Calculated properties

SrCa2Ga9 (space group R-3m) was studied in PBEsol, where its length of lattice vector a equals 5.634 angstrom and its mean bond length at the Ga site for 6-fold coordination equals 2.764 angstrom. Within HSE06, Mg6In2N (space group Fm-3m) is found to have a calculated energy band gap of 0.0 eV. Within r²SCAN, the neutral hydrogen interstitial (H_{i}) in MgZr2Pt2 (space group P4/mbm, No. 127) (30-atom cell, chemical potentials of the pure elements) is found to have a defect formation enthalpy ΔH_f of -0.4 eV. Hf2IrCo2 (space group P4/mbm) was studied in LDA, where its DOS near E_F (about ±0.2 eV) equals 0.831 states/eV per atom.